First-principles data

an As dangling bond with two Ga and one Al back bonds near the interface between Al2O3 and As-terminated GaAs(001) (1.0 Å into the GaAs from interface 2, the lower As-terminated (001) face of GaAs against Al2O3, total charge 0, reaction: among the atoms of As• + HF, a step that breaks As-H and Al-F and forms As-H and Al-F) was studied in HISS (remark: one path at one site in one model; a more direct path may be much lower; the dangling bond's spin starts on another atom; an end point may not be fully relaxed; more than one step, with one saddle converged; not checked against measurements), where its energy of the transition state relative to the neutral passivated site alone and a free H atom equals -1.19 eV.